{"compound": "otherwise H-covered (0001) surface of 4H-SiC", "system": "reaction SiHCl3(g) → SiCl3* + H* (dissociative adsorption) at two neighbouring top atoms (bare Si and bare Si), 0.98 nm² surface cell", "method": "transition-state theory on rev-vdW-DF2//r2SCAN+rVV10", "remark": "r2SCAN+rVV10 missed its lab check on barriers; a barrierless path may exist; a spin crossing wasn't calculated; its electronic state is in doubt", "log10 of the rate of crossing the barrier in s⁻¹ (from the gas at 1 Torr, per free site, 1100 °C)": 3.5, "log10 of the rate of crossing the barrier in s⁻¹ (from the gas at 1 Torr, per free site, 1350 °C)": 3.4, "log10 of the rate of crossing the barrier in s⁻¹ (from the gas at 1 Torr, per free site, 1600 °C)": 3.4}